First-principles data

amorphous TiO2 with 4.1 OH per nm², HfCl4 adsorbed on a full inhibitor layer of 3-hexyne (bound by hexyne + H* → C6H11*; 2.7 per nm²), less one molecule per cell,, 1.46 nm² cell | transition-state theory on rev-vdW-DF2//r²SCAN+rVV10 (remark: not checked against measurements; one patch of a glass that a learned potential made; with estimated vibrations) | Arrhenius E_des for intact molecular desorption at 250 °C: 1.92 eV | base-10 logarithm of the rate constant for desorption of the intact molecule in s⁻¹ at 150 °C: -6.0 | base-10 logarithm of the rate constant for desorption of the intact molecule in s⁻¹ at 250 °C: -1.6 | base-10 logarithm of the rate constant for desorption of the intact molecule in s⁻¹ at 350 °C: 1.3
amorphous Si3N4 with 4.3 NH2 and 4.3 NH per nm², MoCl5 adsorbed on a full inhibitor layer of trichloro(propyl)silane (bound by Si(nPr)Cl3 + H* → SiC3H7Cl2* + HCl; 2.6 per nm²), 1.16 nm² cell | transition-state theory on rev-vdW-DF2//r²SCAN+rVV10 (remark: not checked against measurements; one patch of a glass that a learned potential made; the slab has a lower form; with estimated vibrations) | Arrhenius E_des for intact molecular desorption at 400 °C: 0.53 eV | base-10 logarithm of the rate constant for desorption of the intact molecule in s⁻¹ at 250 °C: 11.4 | base-10 logarithm of the rate constant for desorption of the intact molecule in s⁻¹ at 400 °C: 12.6
amorphous Al₂O₃ with 7.2 OH per 100 Å² of surface, MoO2Cl2 adsorbed on a full inhibitor layer of CF3COOH (bound by CF3COOH + OH* → C2O2F3* + H2O; 3.6 per nm²), 1.11 nm² periodic slab model | transition-state theory on optB88-vdW//r²SCAN+rVV10 (remark: not checked against measurements; one patch of a glass that a learned potential made; the slab has a lower form; with estimated vibrations) | Arrhenius E_des for intact molecular desorption at 400 °C: 0.79 eV | base-10 logarithm of the rate constant for desorption of the intact molecule in s⁻¹ at 250 °C: 10.1 | base-10 logarithm of the rate constant for desorption of the intact molecule in s⁻¹ at 400 °C: 11.8 | base-10 logarithm of the rate constant for desorption of the intact molecule in s⁻¹ at 550 °C: 12.9
amorphous Ta2O5 with 4.7 OH per nm², tetrakis(dimethylamido)hafnium adsorbed on a full inhibitor layer of butanethiol (bound by BuSH + OH* → C4H9S* + H2O; 3.1 per nm²), 1.27 nm² cell | transition-state theory on HSE06-D3(BJ)//r²SCAN+rVV10 (remark: not checked against measurements; one patch of a glass that a learned potential made; the slab has a lower form; with estimated vibrations) | Arrhenius E_des for intact molecular desorption at 250 °C: 1.24 eV | base-10 logarithm of the rate constant for desorption of the intact molecule in s⁻¹ at 150 °C: 9.0 | base-10 logarithm of the rate constant for desorption of the intact molecule in s⁻¹ at 250 °C: 11.8
bare Ru(0001) slab, tricarbonyl(1,3-cyclohexadiene)ruthenium adsorbed on a full inhibitor layer of trimethoxy(propyl)silane (bound by Si(nPr)(OMe)3 → SiC6H15O3* + ½ H2; 1.9 per nm²), less one molecule per cell,, 1.57 nm² periodic slab model | transition-state theory on r²SCAN+rVV10 (remark: not checked against measurements; with estimated vibrations) | Arrhenius E_des for intact molecular desorption at 250 °C: 1.01 eV | log10(A_des / s⁻¹) for molecular desorption at 250 °C: 18.1 | base-10 logarithm of the rate constant for desorption of the intact molecule in s⁻¹ at 150 °C: 6.0 | base-10 logarithm of the rate constant for desorption of the intact molecule in s⁻¹ at 250 °C: 8.3 | base-10 logarithm of the rate constant for desorption of the intact molecule in s⁻¹ at 350 °C: 9.9
amorphous SiO₂ with 4.1 OH per 100 Å² of surface, tetrakis(dimethylamido)hafnium adsorbed on a full inhibitor layer of benzotriazole (bound by benzotriazole + OH* → C6H4N3* + H2O; 2.1 per nm²), 1.45 nm² periodic slab model | transition-state theory on rev-vdW-DF2//r²SCAN+rVV10 (remark: not checked against measurements; one patch of a glass that a learned potential made; the slab has a lower form; with estimated vibrations) | Arrhenius E_des for intact molecular desorption at 250 °C: 0.67 eV | base-10 logarithm of the rate constant for desorption of the intact molecule in s⁻¹ at 150 °C: 11.1 | base-10 logarithm of the rate constant for desorption of the intact molecule in s⁻¹ at 250 °C: 12.7
bare C54-TiSi2(001), acetylacetone (enol) adsorbed, 1.57 nm² cell | transition-state theory on r²SCAN+rVV10 (remark: not checked against measurements; the slab has a lower form) | Arrhenius E_des for intact molecular desorption at 250 °C: 2.37 eV | log10(A_des / s⁻¹) for molecular desorption at 250 °C: 18.8 | base-10 logarithm of the rate constant for desorption of the intact molecule in s⁻¹ at 150 °C: -9.5 | base-10 logarithm of the rate constant for desorption of the intact molecule in s⁻¹ at 250 °C: -4.0 | base-10 logarithm of the rate constant for desorption of the intact molecule in s⁻¹ at 350 °C: -0.4 | base-10 logarithm of the rate constant for desorption of the intact molecule in s⁻¹ at 450 °C: 2.2
amorphous HfO2 with 6.7 OH per nm², tetrakis(ethylmethylamido)hafnium adsorbed on a full inhibitor layer of (dimethylamino)trimethylsilane (bound by SiMe3(NMe2) + H* → SiC3H9* + C2H7N; 2.5 per nm²), 1.19 nm² cell | transition-state theory on HSE06-D3(BJ)//r²SCAN+rVV10 (remark: not checked against measurements; one patch of a glass that a learned potential made; with estimated vibrations) | Arrhenius E_des for intact molecular desorption at 250 °C: 0.97 eV | base-10 logarithm of the rate constant for desorption of the intact molecule in s⁻¹ at 150 °C: 8.9 | base-10 logarithm of the rate constant for desorption of the intact molecule in s⁻¹ at 250 °C: 11.1 | base-10 logarithm of the rate constant for desorption of the intact molecule in s⁻¹ at 350 °C: 12.6
bare W(110) slab, MoO2Cl2 adsorbed, 1.13 nm² periodic slab model | transition-state theory on r²SCAN+rVV10 (remark: the adsorbed molecule has a nearly broken bond) | Arrhenius E_des for intact molecular desorption at 250 °C: 5.07 eV | log10(A_des / s⁻¹) for molecular desorption at 250 °C: 18.1 | base-10 logarithm of the rate constant for desorption of the intact molecule in s⁻¹ at 150 °C: -42.4 | base-10 logarithm of the rate constant for desorption of the intact molecule in s⁻¹ at 250 °C: -30.8 | base-10 logarithm of the rate constant for desorption of the intact molecule in s⁻¹ at 350 °C: -23.0 | base-10 logarithm of the rate constant for desorption of the intact molecule in s⁻¹ at 450 °C: -17.4
bare Cu(111), (cyclopentadienyl)tris(dimethylamido)hafnium adsorbed on a full inhibitor layer of trichloro(propyl)silane (bound by Si(nPr)Cl3 → SiC3H7Cl2* + Cl*; 2.0 per nm²), 1.48 nm² cell | transition-state theory on r²SCAN+rVV10 (remark: not checked against measurements; with estimated vibrations) | Arrhenius E_des for intact molecular desorption at 250 °C: 0.74 eV | log10(A_des / s⁻¹) for molecular desorption at 250 °C: 19.1 | base-10 logarithm of the rate constant for desorption of the intact molecule in s⁻¹ at 150 °C: 10.3 | base-10 logarithm of the rate constant for desorption of the intact molecule in s⁻¹ at 250 °C: 12.0
bare Mo(110) slab, bis(tert-butylimido)bis(dimethylamido)molybdenum adsorbed on a full inhibitor layer of (dimethylamino)trimethylsilane (bound by SiMe3(NMe2) → SiC5H14N* + ½ H2; 2.0 per nm²), 1.54 nm² periodic slab model | transition-state theory on optB88-vdW//r²SCAN+rVV10 (remark: not checked against measurements; the inhibitors move aside, over an unknown barrier; with estimated vibrations) | Arrhenius E_des for intact molecular desorption at 250 °C: 1.12 eV | base-10 logarithm of the rate constant for desorption of the intact molecule in s⁻¹ at 150 °C: 6.3 | base-10 logarithm of the rate constant for desorption of the intact molecule in s⁻¹ at 250 °C: 8.9 | base-10 logarithm of the rate constant for desorption of the intact molecule in s⁻¹ at 350 °C: 10.6
OH-terminated hexagonal La₂O₃(0001) at a coverage of 10.0 OH nm⁻², aniline adsorbed, 1.20 nm² periodic slab model | transition-state theory on r²SCAN+rVV10 (remark: not checked against measurements; includes a rearrangement of the surface; the slab has a lower form; the surface has many forms, and lower ones may exist) | Arrhenius E_des for intact molecular desorption at 250 °C: 1.03 eV | log10(A_des / s⁻¹) for molecular desorption at 250 °C: 17.8 | base-10 logarithm of the rate constant for desorption of the intact molecule in s⁻¹ at 150 °C: 5.6 | base-10 logarithm of the rate constant for desorption of the intact molecule in s⁻¹ at 250 °C: 7.9 | base-10 logarithm of the rate constant for desorption of the intact molecule in s⁻¹ at 350 °C: 9.5 | base-10 logarithm of the rate constant for desorption of the intact molecule in s⁻¹ at 450 °C: 10.6